DFT results

Q: What does transition-state theory on r²SCAN+rVV10 give for the reaction [Cl]* + Ru(EtCp)2 → EtCp* + [Cl]Ru(EtCp) (Ru(EtCp)2 = bis(ethylcyclopentadienyl)ruthenium) at a full inhibitor layer of chlorotrimethylsilane (bound by SiMe3Cl → SiC3H9* + Cl*; 2.2 per nm²), less one molecule per cell, on bare TiN(100) (1.78 nm² cell, gas at 10 Pa) (remark: not checked against measurements; no saddle was found; the products lie above the transition state; with estimated vibrations)?
A: The log10 of the net rate per site in s⁻¹, ignoring competing reactions (150 °C) is -25.5, the log10 of the net rate per site in s⁻¹, ignoring competing reactions (250 °C) is -17.6 and the log10 of the net rate per site in s⁻¹, ignoring competing reactions (350 °C) is -14.0.

Task: estimate the transition-state theory on r²SCAN+rVV10 result for the reaction C2H5S* + H2 → EtSH + H* at a full inhibitor layer of ethanethiol (bound by EtSH → C2H5S* + ½ H2; 6.3 per nm²) on bare (0001) face of ruthenium (1.57 nm² cell, gas at 10 Pa) (remark: this method missed its lab check on layers' densities and losses; a lower path may exist; the loss may only thin the layer).
Answer: log10 of the net rate per site in s⁻¹, ignoring competing reactions (150 °C) -6.0, log10 of the net rate per site in s⁻¹, ignoring competing reactions (250 °C) -4.1, log10 of the net rate per site in s⁻¹, ignoring competing reactions (350 °C) -2.9 and log10 of the net rate per site in s⁻¹, ignoring competing reactions (450 °C) -2.0

Q: What does transition-state theory on optB88-vdW//r²SCAN+rVV10 give for the reaction C3H4F3S* → C3H3F3 + S* + H* at a full inhibitor layer of CF3C2H4SH (bound by CF3C2H4SH + NH2* → C3H4SF3* + NH3; 3.4 per nm²) on amorphous Si3N4, surface groups: 4.3 NH2/nm² + 4.3 NH/nm² (1.16 nm² cell) (remark: r2SCAN+rVV10 missed its lab check on layers' densities and losses; its edge-sharing tetrahedra may be unusually reactive; one patch of a glass that a learned potential made; the loss may only thin the layer; the slab has a lower form)?
A: The log10 of the net rate per site in s⁻¹, ignoring competing reactions (150 °C) is -7.9, the log10 of the net rate per site in s⁻¹, ignoring competing reactions (250 °C) is -3.9, the log10 of the net rate per site in s⁻¹, ignoring competing reactions (350 °C) is -1.2 and the log10 of the net rate per site in s⁻¹, ignoring competing reactions (450 °C) is 0.8.

Q: What does transition-state theory on rev-vdW-DF2//r²SCAN+rVV10 give for the reaction O-H* + Ru(chd)(CO)3 → O-Ru(CO)3(chd·H)* (Ru(chd)(CO)3 = tricarbonyl(1,3-cyclohexadiene)ruthenium) on native oxide of molybdenum, modeled as amorphous MoO3 with 4.1 OH per nm² (1.46 nm² cell, gas at 10 Pa) (remark: this method missed its lab check on sticking probabilities; an electron probably moves on adsorption; one patch of a glass that a learned potential made; the product can fall back, so it assumes a further step that takes 1 s; with estimated vibrations)?
A: The log10 of the net rate per site in s⁻¹, ignoring competing reactions (150 °C) is -4.4, the log10 of the net rate per site in s⁻¹, ignoring competing reactions (250 °C) is -6.4, the log10 of the net rate per site in s⁻¹, ignoring competing reactions (350 °C) is -7.7 and the log10 of the net rate per site in s⁻¹, ignoring competing reactions (450 °C) is -8.7.